DFT results

[DFT-LDA] Sr₆PbSnO₂ [P4/mmm]: formation energy from the elements = -1.69 eV atom⁻¹
[DFT (PBE)] SnO2, (010) film, about 12 Å thick, with Se for the outermost O: mean distance to the closest neighbouring atom = 2.125 Å, height difference Δz between the highest and lowest atoms = 12.22 Å, distance from a substituted site to the nearest host atom in the film = 2.454 Å
[DFT (PBE)] ordered Na₀.₅Li₀.₅Ag₃ [C2/m], neutral Ag_Na defect, 32-atom cell: average displacement of first-nearest-neighbor atoms away from the defect site = -0.039 Å, maximum change in position of a host atom = 0.050 Å
[optB88-vdW] LiNbO3-type LiTaO₃, neutral V_Ta defect, 40-atom cell: total spin moment ms of the cell = 5 μ_B, largest local spin magnetic moment μ_spin = 0.815 μ_B
[revPBE] beta-Ga2O3 [C2/m], (100) surface, 11.9 Å film (remark: doubtful: it includes the strain energy of another functional's geometry): specific surface energy = 0.26 J/m2
[DFT-LDA] ZrHf₂C₂N [C2] (remark: doubtful: it includes the strain energy of another functional's geometry): ΔH_mix relative to ZrHf₂N₃ (Immm) and ZrHf₂C₃ (Immm) = -54.91 meV atom⁻¹
[MACE-MPA-0 (machine-learned potential)] TiGeAs₂O [P2₁] (remark: doubtful: it relaxed to a cell whose proportions differ from the given one's by over 8%): arithmetic mean of the Voigt and Reuss shear moduli = 11.53 GPa, E_VRH = 29.21 GPa, Γ-point frequency of the computational cell's topmost phonon branch = 685.6 cm-1, ΔH_mix relative to Ge₂As₂O (Cmc21) and Ti₂As₂O (Cmc21) = 57.96 meV atom⁻¹, ν_VRH = 0.267, polycrystalline longitudinal elastic wave velocity vl = 2.948 km s⁻¹
[DFT (PBEsol)] ordered Si₀.₅Ge₀.₅ [Imm2], Sb_Ge defect, under +1.2% of biaxial strain in the (110) plane, 1 in 16: calculated maximum gap around the Fermi energy = 0.334 eV, calculated energy separation between the highest filled and lowest empty states = 0.000 eV [lab value: Si0.5Ge0.5 (alloy, amorphous): optical gap 1.45 eV (film, hydrogenated a-Si,Ge:H, about 50 at.% Ge, glow discharge, Tauc plot)]
[DFT-LDA] GaTe [R3m], two-dimensional structure, 3 layers (remark: doubtful): ionization energy = 4.86 eV [lab value: GaTe (C2/m): ionisation energy 4.95 eV]
[r2SCAN meta-GGA] InP, (110) thin film, about 8 Å thick, with As for the outermost P: electron affinity (EA) = 3.78 eV
[DFT (PBE)] CaLi2, (10-10) film, about 11 Å thick, with Y for the outermost Ca: vacuum work function = 3.09 eV
[DFT (PBEsol)] TaVC₂ [P4/mmm]: average DOS within approximately ±0.2 eV of the Fermi level = 0.503 states/eV per atom, mean Fermi speed = 5.237 10⁵ m/s
[rev-vdW-DF2] ordered WSe₀.₂₅Te₁.₇₅ [P3m1]: calculated maximum gap around the Fermi energy = 0.601 eV, calculated energy separation between the highest filled and lowest empty states = 0.601 eV
[DFT (PBEsol)] InPS₄ [I-4], neutral Hᵢ defect, 30-atom cell: maximum change in position of a host atom = 0.666 Å
[DFT-LDA] Pb5Sb [R32], (10-10) surface, 6.9 Å film (remark: doubtful: it includes the strain energy of another functional's geometry): specific surface energy = 0.41 J/m2
[DFT (PBE)] TiNi [P4/mmm]: calculated density = 6.503 g/cm³, mean distance to the closest neighbouring atom = 2.606 Å, average distance d_avg from Ti to the 12 nearest atoms = 2.733 Å, average distance d_avg from Ni to the 12 nearest atoms = 2.733 Å [lab value: TiNi (phase not stated): density 6450 kg/m³]